{"formula": "rhombohedral AsCo4P3S3Se", "sg": "R3", "xc": "PBE0-1/3", "elastic constant C44 [GPa]": 147.3, "highest zone-centre vibration of the computed cell [cm⁻¹]": 501.7, "energy of mixing from Co4P4SeS3 and Co4As4SeS3 in the R3 structure [meV/atom]": 16.53, "Poisson's ratio (Hill average)": 0.147, "longitudinal speed of sound in a polycrystal [km/s]": 7.480, "transverse speed of sound in a polycrystal [km/s]": 4.812}